First-principles data

transition-state theory on r²SCAN+rVV10 predicts that the reaction RuO4 → RuO3* + O* at a full inhibitor layer of butanethiol (bound by BuSH → C4H9S* + ½ H2; 6.1 per nm²) on bare Cu(111) (1.48 nm² cell, gas at 10 Pa) (remark: not checked against measurements; from a constrained structure, not a true saddle; includes a rearrangement of the surface; the inhibitors move aside, over an unknown barrier; the top may be a constrained point on the way into the layer; the top of the way in, as none of the reaction's own was located; with estimated vibrations) has a decadic logarithm of the reverse reaction rate constant, k in s⁻¹, at 250 °C of -9.1.
transition-state theory on optB88-vdW//r²SCAN+rVV10 predicts that the reaction CoCp2 → C10H9Co* + H* (by C-H scission; CoCp2 = bis(cyclopentadienyl)cobalt) on W (110), bare (1.13 nm² cell, gas at 10 Pa) (remark: r2SCAN+rVV10 missed its lab check on sticking probabilities) has a decadic logarithm of the reverse reaction rate constant, k in s⁻¹, at 250 °C of 2.2.
transition-state theory on r²SCAN+rVV10 gives the reaction Mo(cht)(CO)3 → Mo(cht)(CO)2* + CO* (and then CO leaves to the gas; Mo(cht)(CO)3 = tricarbonyl(cycloheptatriene)molybdenum) at a full inhibitor layer of ethanol (bound by EtOH → C2H5O* + ½ H2; 6.7 per nm²) on bare TiN(100) (1.78 nm² cell, gas at 10 Pa) (remark: not checked against measurements; a higher saddle may lie on the way; from a constrained structure, not a true saddle; with estimated vibrations) a decadic logarithm of the reverse reaction rate constant, k in s⁻¹, at 250 °C of 6.2 and a lg of the reactive collision probability at the surface at 250 °C of -24.9.
transition-state theory on optB88-vdW//r²SCAN+rVV10 gives the reaction [C2H5O]* + Hf(NEtMe)4 → NEtMe* + [C2H5O]Hf(NEtMe)3 (Hf(NEtMe)4 = tetrakis(ethylmethylamido)hafnium) at a full inhibitor layer of ethanol (bound by EtOH + OH* → C2H5O* + H2O; 5.9 per nm²) on amorphous HfO₂ surface bearing 6.7 OH groups per nm² (1.19 nm² cell, gas at 10 Pa) (remark: not checked against measurements; from a constrained structure, not a true saddle; one patch of a glass that a learned potential made; with estimated vibrations) a decadic logarithm of the reverse reaction rate constant, k in s⁻¹, at 250 °C of -8.8 and a lg of the reactive collision probability at the surface at 250 °C of -28.2.
transition-state theory on optB88-vdW//r²SCAN+rVV10 predicts that the reaction MoCl5 → MoCl4* + Cl* at a full inhibitor layer of aniline (bound by aniline → C6H6N* + ½ H2; 4.0 per nm²) on O-precovered Ru(0001) (θ = 0.25 ML, hcp hollows, 2×2 structure) (1.76 nm² cell, gas at 10 Pa) (remark: not checked against measurements; each molecule is taken to wait as the bound ion; from a constrained structure, not a true saddle; the top may be a constrained point on the way into the layer; with estimated vibrations) has a decadic logarithm of the reverse reaction rate constant, k in s⁻¹, at 400 °C of 11.4.
transition-state theory on HSE06-D3(BJ)//r²SCAN+rVV10 predicts that the reaction Ru(C5H5)(CO)2* + H2 → RuH(C5H5)(CO)2* + H* (with that H on an atom that held the fragment) on β-Si3N4(0001) with 6.0 OH and 6.0 NH per nm², carrying the product of O-H* + RuCpEt(CO)2 → O-Ru(C5H5)(CO)2* + C2H6 (1.50 nm² cell, gas at 10 Pa) (remark: not checked against measurements; a product has no bond to the surface, and might desorb; other bonds change too; the slab has a lower form) has a decadic logarithm of the reverse reaction rate constant, k in s⁻¹, at 250 °C of -6.6.